First-principles data

| compound | case | method | remark | initial-state ⟨EB(defect) − EB(no defect)⟩ for the O 1s level of the same atoms [eV] |
|---|---|---|---|---|
| amorphous oxide with a metal composition of In:Ga:Zn = 3:1:1 | 16 non-hydroxyl O atoms (those within 4 Å of the defect) at an O vacancy holding two H (charge +2; as one H on metal and a hydroxyl; the missing O was bonded to 3 In and 1 Zn; nearest metals In at 2.1 Å, In at 2.2 Å, Zn at 2.7 Å, In at 2.7 Å and Zn at 2.9 Å) | r2SCAN | not checked against measurements; a learned potential made the glass; without the cell's charged background, about 0.2 eV higher per unit of positive charge | 0.12 |
| InGaZnO4 (amorphous, quench rate = 270 K/ps) | 10 non-hydroxyl O atoms (those within 4 Å of the defect) at interstitial H (charge +1; as a hydroxyl; nearest metals Zn at 2.3 Å, Zn at 2.6 Å, In at 2.7 Å, Ga at 2.7 Å and Zn at 2.7 Å) | r2SCAN | not checked against measurements; a learned potential made the glass; without the cell's charged background, about 0.2 eV higher per unit of positive charge | 0.14 |
| amorphous In-Ga-Zn oxide (In:Ga:Zn = 3:2:1) | 12 O atoms (those within 4 Å of the defect) at an O vacancy holding one H (charge +1; as H on metal; the missing O was bonded to 3 In and 1 Ga; nearest metals In at 2.1 Å, In at 2.3 Å, In at 2.3 Å, Ga at 2.4 Å and Ga at 3.7 Å) | r2SCAN | not checked against measurements; a learned potential made the glass; without the cell's charged background, about 0.2 eV higher per unit of positive charge | 0.03 |
| amorphous In-Zn-O with In:Zn = 2:1 | 22 non-hydroxyl O atoms (those within 4 Å of the defect) at an O vacancy holding two H (charge +2; as one H on metal and a hydroxyl; the missing O was bonded to 2 In and 2 Zn; nearest metals Zn at 2.2 Å, In at 2.2 Å, Zn at 2.3 Å, In at 2.6 Å and In at 2.9 Å) | r2SCAN | not checked against measurements; a learned potential made the glass; includes a lasting rearrangement of the glass; without the cell's charged background, about 0.2 eV higher per unit of positive charge | 0.11 |